First-principles data

| crystal | space group | system | functional | remark | offset ΔQ of the potential energy curve minima for charge states +1 and 0 [amu^½ Å] | maximum atomic displacement between charge states +1 and 0 [angstrom] |
|---|---|---|---|---|---|---|
| 4H-SiC | #186 | F_C-C_Si associate, Si_h–C_k site pair, total magnetization 0 μ_B (q = +1) and 1 μ_B (q = 0) | HISS | may be a broken-symmetry spin state | 4.93 | 0.80 |